Formula & System & Method & Shortest Al–Ru bond length between adsorbate and surface [angstrom] & Shortest Al(adsorbate)–Al(surface) bond length [angstrom] & Shortest Cl–Al bond length between adsorbate and surface [angstrom] & Length of the longest Al-Cl bond within the adsorbed species [angstrom] \\
\hline
AlCl3 adsorbed on Al-terminated RuAl(100) precovered with 1.9 tmm per nm² & 1.07 nm² cell, tmm: trimethylenemethane & rev-vdW-DF2 & 2.49 & 2.71 & 2.40 & 2.31 \\